With r2SCAN on HSE06 geometries, we obtain for N$_{\mathrm{O}}$–Cu$_{\mathrm{i}}$ in α-aluminum oxide in R$\bar{3}$c, #167 (charge -1, spin 1/2, about C1 symmetry, nucleus: O with 4 Al at 1.85 to 2.00 Å, 1.9 Å from the atom with the most spin) (remark: this charge is never the stable one) a C$_{Q}$(¹⁷O) of 2.38 MHz and a local spin population from Voronoi analysis of 0.016 electrons.

Calculations on C$_{\mathrm{O}}$–Sr$_{\mathrm{Zr}}$ in monoclinic zirconium dioxide (charge -1, spin 1/2, on the O site with 3 Zr at a mean 2.09 Å, about C1 symmetry, nucleus: O with 3 Zr at 2.07 to 2.10 Å, 2.76 Å from the atom with the most spin) with HSE06 (remark: the sign means little, as η is near 1) yield a C$_{Q}$(¹⁷O) of -0.92 MHz and a η$_{Q}$ of 0.92.